We ran PBEsol ΔSCF on r²SCAN+rVV10 geometries on a C atom (bonded to 3 H and N; one of 2 alike) of intact adsorbed SiMe3(NMe2) on Si-terminated bare CoSi2(111) surface (outermost trilayer Si-Co-Si) (θ = 0.91 nm⁻²) (remark: not checked against measurements) and found that its core-level C 1s binding-energy shift (relative to C bonded to 3 H and N in gaseous SiMe3(NMe2), after adding the adsorbate-free surface's work function) is -0.37 eV.
When an In atom (neighbours O at 2.09, 2.10, 2.16, 2.17 and 2.18 Å; H at 2.03 Å; nearest metal Zn at 2.99 Å; 2.03 Å from the defect) at an O vacancy holding two H (charge +1; as two H on metals; the missing O was bonded to 2 In and 2 Zn; nearest metals Zn at 1.8 Å, Zn at 2.4 Å, In at 2.5 Å, In at 2.6 Å and Zn at 2.7 Å) in In-Zn-O in the amorphous phase (In:Zn at. ratio 1:3) is calculated with r2SCAN meta-GGA (remark: a learned potential made the glass; the structure isn't a minimum in HSE06; this form is never the stable one in HSE06), the net s spin on the atom (in its PAW sphere) is -0.003 electrons, the net p spin on the atom (in its PAW sphere) is 0.008 electrons and the net d spin on the atom (in its PAW sphere) is 0.017 electrons.
When a free-standing 0.59 nm thick (101) film of MoSi2 (I4/mmm) (6 atomic layers, both faces Si-terminated and cut 0.99 Å above the next Mo layer, 300 K, current along [010]) is calculated with r2SCAN meta-GGA (remark: not checked against measurements), the ballistic conductance per width is 4.98 G₀/nm, the ballistic conductance per cross-sectional area is 0.651 ×10¹⁵ S/m², the ratio to the bulk's ballistic conductance per area is 6.01 and the ratio to the bulk's conductivity (at the same constant relaxation time) is 4.38.
When the reaction O-[C3H9Si]* + Ti(NMe2)4 → O-Ti(NMe2)3* + [C3H9Si]NMe2 (Ti(NMe2)4 = tetrakis(dimethylamido)titanium) at a full inhibitor layer of (dimethylamino)trimethylsilane (bound by SiMe3(NMe2) + H* → SiC3H9* + C2H7N; 3.4 per nm²), less one molecule per cell, on a-TiO2 slab with 4.1 surface OH per nm² (supercell area of 1.46 nm²) is calculated with r²SCAN+rVV10 (remark: not checked against measurements; one patch of a glass that a learned potential made), the transition-state energy (relative to the separated reactants) is 1.22 eV, the activation barrier (from the adsorbed state) is 2.11 eV, the reaction energy (from the separated reactants to the adsorbed products) is -0.65 eV and the reaction energy (from the separated reactants to the separated products) is -0.40 eV.
We ran r²SCAN on HSE06 geometries on As on Si's site next to interstitial N in diamond cubic Si (Fd-3m) (charge +1, spin 1/2, about C1 symmetry, nucleus: Si with 4 Si at 2.36 to 2.45 Å, 5.67 Å from the atom with the most spin) (remark: this charge is never the stable one; the isotropic part lacks core polarization) and found that its isotropic ²⁹Si hyperfine coupling a is -92.0 MHz and its axial ²⁹Si hyperfine coupling b (A∥ = a + 2b) is -7.13 MHz.
When interstitial Cu in ZrO2 (Pca21) is calculated with r2SCAN meta-GGA (remark: the spin is unsure; a lower state may be missing), the unpaired electrons (charge +3) is 0.0, the unpaired electrons (charge +2) is 1, the unpaired electrons (charge +1) is 0.0, the unpaired electrons (charge -1) is 0.0 and the local moment on the Cu atom (charge +2, in its PAW sphere) is 0.55 μB.
We ran ωB97M-V//ωB97X-D3(BJ) on the gas-phase dissociative electron attachment e⁻ + SnMe(NMe2)2 → Sn(NMe2)2⁻ + CH3 (remark: not checked against measurements) and found that its thermochemical threshold energy at 0 K is 0.50 eV.
We ran HSE06 ΔSCF on r²SCAN+rVV10 geometries on a surface Si atom (bonded to O, Si and Ge, and to C of the adsorbate; 1.4 Å below the adsorbate-free surface's top heavy atom) beside reacted InMe3 (split into C2H6In (on Ge and O) and CH3 (on Si)) on Si0.5Ge0.5(100) passivated with OH on the Si end and H on the Ge end of every dimer, switching sides from one dimer to the next in the row (θ = 0.82 nm⁻²) (remark: its lab check passed, but had no case like this; one random arrangement of the alloy; other products may be lower) and found that its core-level Si 2p3/2 binding energy (from the vacuum level of the adsorbate-free surface, calibrated to one measured line) is 104.70 eV and its core-level Si 2p3/2 binding-energy shift (relative to the substrate's own line) is 0.96 eV.
We ran HSE06 hybrid DFT on a Ge dangling bond (backed by three Si) near the interface of SiO2 on relaxed Si0.75Ge0.25(001) (0.6 Å into the Si0.75Ge0.25 from interface 2, Fermi level at the VBM of Si0.75Ge0.25, against H2 molecules) (remark: one site in one model; not checked against measurements) and found that its formation energy from the H-passivated site (charge +1) is 1.35 eV, its formation energy from the H-passivated site (charge 0) is 1.02 eV and its formation energy from the H-passivated site (charge -1) is 1.33 eV.
When Pt_6 on single-layer WSe2 (not reacted with the substrate) is calculated with rev-vdW-DF2 (remark: the same calculation in r2SCAN+rVV10 missed its lab check; the program warned about an electronic state), the energy of the heaped or upright form less the flat-lying form is -1.13 eV.
We ran ωB97M-V//r²SCAN+rVV10 on the reaction Zn* + 2 CF3COOH(g) → Zn vacancy holding 2 H + Zn(CF3COO)2(g) at a top Zn atom (originally bonded to 3 O) on ZnO(10-10) (wurtzite, P6_3mc, bare surface) (cell area 1.34 nm²) (remark: r2SCAN+rVV10 missed its lab check on which materials etch) and found that its overall reaction energy per atom removed is -0.35 eV.
We ran r²SCAN ΔSCF on a Zn atom (neighbours O at 1.90, 1.98, 2.02 and 2.06 Å; nearest metal Zn at 3.05 Å; 2.55 Å from the defect) at interstitial H (charge +1; as a hydroxyl; nearest metals Zn at 2.5 Å, Zn at 2.6 Å, In at 2.8 Å, Zn at 2.8 Å and Zn at 2.9 Å) in amorphous In-Ga-Zn oxide (In:Ga:Zn = 1:1:2) (remark: not checked against measurements; a learned potential made the glass; without the cell's charged background, about 0.2 eV higher per unit of positive charge) and found that its core-level Zn 2p binding-energy shift (relative to its element's mean in the defect-free film) is -0.14 eV.
When the gas-phase abstraction Ti(N(CH3)2)3Cp + H → Ti(CH3NCH2)(N(CH3)2)2Cp + H2 is calculated with transition-state theory with Eckart tunneling on PBE0-D3(BJ)//ωB97X-D3(BJ) (remark: not checked against measurements), the log10 of the rate constant in cm³ molecule⁻¹ s⁻¹ (100 °C, high-pressure limit) is -10.6, the log10 of the rate constant in cm³ molecule⁻¹ s⁻¹ (200 °C, high-pressure limit) is -10.7, the log10 of the rate constant in cm³ molecule⁻¹ s⁻¹ (300 °C, high-pressure limit) is -10.7 and the log10 of the rate constant in cm³ molecule⁻¹ s⁻¹ (400 °C, high-pressure limit) is -10.7.
We ran harmonic transition-state theory on RPBE//rev-vdW-DF2 on the ligand-loss step Al(CH3CH(CH2)CH3)F_ads → AlF_ads + CH3CH(CH2)CH3_ads on the Al/Co-terminated CoAl(110) slab and found that its log10 of the forward rate constant in s⁻¹ (200 °C) is 6.7, its log10 of the forward rate constant in s⁻¹ (300 °C) is 7.7, its log10 of the forward rate constant in s⁻¹ (400 °C) is 8.3 and its log10 of the backward rate constant in s⁻¹ (300 °C, per site at unit coverages) is 7.2.
When interstitial Li in cubic BAs (F-43m) (charge +1, no free-carrier scattering, 1e20 defects/cm³, 300 K, relaxation-time approximation) is calculated with r²SCAN + T-matrix and Boltzmann transport (remark: this method missed its lab check on dopants that give free carriers), the phonon frequency (below which 50% of the heat is carried) is 4.2 THz and the phonon mean free path (below which 50% of the heat is carried) is 410 nm.
We ran RPA+rSE@PBEsol//r²SCAN+rVV10 on SiMe3(OMe) adsorbed on α-quartz SiO2(0001) with 9.7 geminal silanols per nm² (coverage 0.70 per nm², intact) (remark: not checked against measurements) and found that its adsorption energy (negative if bound) is -0.59 eV.
We ran r²SCAN+rVV10 on a substrate-free HfO2 film with a thickness of 5 cation layers, cut parallel to the (111) plane of the polar Pca21 crystal (polar along c, each face carrying 2 NH in place of 2 O per 45 Å²) (remark: not checked against measurements; sensitive to the arrangement of H; the k-mesh can miss a band edge) and found that its ionisation energy (polarization's positive face) is 4.68 eV, its ionisation energy (polarization's negative face) is 6.17 eV, its electron affinity (polarization's positive face) is 1.37 eV, its electron affinity (polarization's negative face) is 2.86 eV and its calculated band gap (counting any surface states) is 3.3 eV.
We ran r²SCAN+rVV10//rev-vdW-DF2 on W(CH3)6 on W(110) (remark: the same calculation in rev-vdW-DF2 missed its lab check) and found that its adsorption energy (negative if bound) is -1.05 eV and its formation energy (against W(s), CH4(g) and H2(g)) is 6.45 eV.
We ran transition-state theory on CCSD(T)//PBE0-D3(BJ) on the gas-phase reaction AlMe3 + H2S → AlMe2(SH) + CH4 (remark: not checked against measurements; the barrier from the reactants' complex may be much higher) and found that its log10 of the rate per molecule in s⁻¹ under 100 Pa of the co-reactant (200 °C) is -0.4, its log10 of the rate per molecule in s⁻¹ under 100 Pa of the co-reactant (300 °C) is 0.2 and its log10 of the rate per molecule in s⁻¹ under 100 Pa of the co-reactant (400 °C) is 0.6.
We ran HSE06 on r²SCAN geometries on an O atom (bonded to 4 In at 2.08 to 2.28 Å) in amorphous In-Ga-Zn oxide (In:Ga:Zn = 3:1:2) (defect-free, quenched sample 5) (remark: such values missed their lab check; a learned potential made the glass) and found that its quadrupole coupling C_Q of ¹⁷O is 2.91 MHz.
When the reaction SiH4(g) + Cl* → SiH3* + HCl(g) (exchange with a surface group; the two bonds swap partners) at a surface Ge atom on Cl-covered Ge(001)-2×1 (2.56 nm² cell) is calculated with ωB97M-V//r²SCAN+rVV10 (remark: not checked against measurements), the activation barrier (from the adsorbed state) is 1.66 eV, the transition-state energy (relative to the separated reactants) is 1.48 eV, the reverse barrier (from the adsorbed products) is 1.55 eV and the overall barrier (largest rise from any state to a later one, desorption included) is 1.66 eV.
When an O atom (bonded to 2 In and 1 Ga; 3.86 Å from the defect) at interstitial H (charge +1; as a hydroxyl; nearest metals Ga at 2.3 Å, Zn at 2.5 Å, In at 2.7 Å, Ga at 2.7 Å and Zn at 2.8 Å) in amorphous In-Ga-Zn oxide (In:Ga:Zn = 2:1:1) is calculated with r2SCAN meta-GGA (remark: not checked against measurements; a learned potential made the glass; without the cell's charged background, about 0.2 eV higher per unit of positive charge; with the core hole its sign may differ), the initial-state O 1s binding-energy shift (relative to its element's mean in the defect-free film) is 0.36 eV and the initial-state O 1s binding-energy shift (relative to the same atom without the defect) is 0.33 eV.
We ran r2SCAN meta-GGA on Mg at the Σ5 (310)[001] symmetric tilt grain boundary in fcc Cu (one solute atom per 0.81 nm²) (remark: only its sign was checked against measurements) and found that its Rice-Wang change in the work of separation per solute atom (negative if embrittling) (solute left where the cleavage finds it) is 0.19 eV and its change in the work of separation per area (solute left where the cleavage finds it) is 0.04 J/m².
When P substituting for Si at the (211) twin boundary in C11b WSi2 (solute swapped for a Si atom 1.2 Å from the plane of the boundary, one per 0.85 nm² of boundary area) is calculated with r2SCAN meta-GGA (remark: not checked against measurements), the segregation energy from a substitutional site in bulk WSi2 (negative if bound) is -0.56 eV.
We ran r²SCAN+rVV10 on wurtzite GaN containing 41.7 at.% gadolinium relative to total cations (zero external stress, random alloy modelled by one Ga28Gd20N48 SQS, no domain walls) (remark: not checked against measurements) and found that its elastic constant C11 is 201 GPa, its elastic constant C12 is 114 GPa, its elastic constant C13 is 115 GPa, its elastic constant C33 is 198 GPa and its elastic constant C44 is 50 GPa.
We ran LAK + Landauer transport on sulfur on the Al sublattice at the Σ3 (111)[1-10] symmetric tilt grain boundary in RuAl with the CsCl structure (with 6.49 solute atoms per square nanometre) (remark: the same calculation in r2SCAN missed its lab check on pure metals' clean boundaries; may not be converged) and found that its specific resistance added to the clean boundary's is 0.44 fΩ m², its specific resistance is 1.96 fΩ m², its mean electron reflection probability is 73.2 % and its Landauer conductance per area is 0.3724 ×10¹⁵ S/m².
We ran ωB97M-V//ωB97X-D3(BJ) on I atom elimination from FeI2(CO)3 upon gas-phase electron capture to leave the FeI(CO)3⁻ anion (remark: not checked against measurements; a ground state's spin is unsure) and found that its thermochemical threshold energy at 0 K is -0.98 eV.
We ran r2SCAN meta-GGA on N_O with added F near the a-Al2O3/a-InGaZnO4 interface (a-InGaZnO4 side of interface 1, d = 2.5 Å) (remark: one site in one model; includes a wider rearrangement of the stack; not checked against measurements) and found that its binding energy (positive if bound) relative to a free F atom (charge +1 before and after) is 3.78 eV.
When a C atom (in C6H18N3Sn; bonded to 3 H and N; C-N 1.47 Å; one of 5 alike) of reacted Sn(NMe2)4 (split into C6H18N3Sn (on Ru) and C2H6N (on Ru)) on (2×2)-O/Ru(0001) (0.25 ML, hcp hollow) (θ = 0.99 nm⁻²) is calculated with RPBE ΔSCF on r²SCAN+rVV10 geometries (remark: its lab check passed, but had no case like this; other products may be lower), the core-level C 1s binding energy (from the Fermi level, calibrated to one measured line) is 284.91 eV.
We ran transition-state theory on CCSD(T)//PBE0-D3(BJ) on the gas-phase reaction Ta(OMe)5 + NH3 → Ta(NH2)(OMe)4 + MeOH (remark: not checked against measurements; the saddle lies below the separated products; the barrier from the reactants' complex may be much higher) and found that its log10 of the rate per molecule in s⁻¹ under 100 Pa of the co-reactant (200 °C) is 0.0, its log10 of the rate per molecule in s⁻¹ under 100 Pa of the co-reactant (300 °C) is 0.3 and its log10 of the rate per molecule in s⁻¹ under 100 Pa of the co-reactant (400 °C) is 0.6.
When a surface Co atom (bonded to 9 Co, and to C and Pt of the adsorbate; 0.2 Å above the adsorbate-free surface's top heavy atom; one of 2 alike) beside reacted Pt(MeCp)Me3 (split into C7H10Pt (on Co) and 2 × CH3 (on Co)) on adsorbate-free Co (0001) facet (θ = 1.19 nm⁻²) is calculated with RPBE ΔSCF on r²SCAN+rVV10 geometries (remark: its lab check passed, but had no case like this; other products may be lower; about the mean of a spin-split line), the core-level Co 2p3/2 binding-energy shift (relative to the substrate's own line) is -0.16 eV.
We ran r2SCAN meta-GGA on Cd on Si's site in β-Si3N4 (P63/m) (in its lowest form at each charge) (remark: the spin is unsure; not checked against measurements) and found that its transition level above valence band (0/-1) is 0.36 eV, its pressure coefficient of the transition level's height above the valence band (0/-1) is 2 meV/GPa and its pressure coefficient of the transition level's depth below the conduction band (0/-1) is 12 meV/GPa.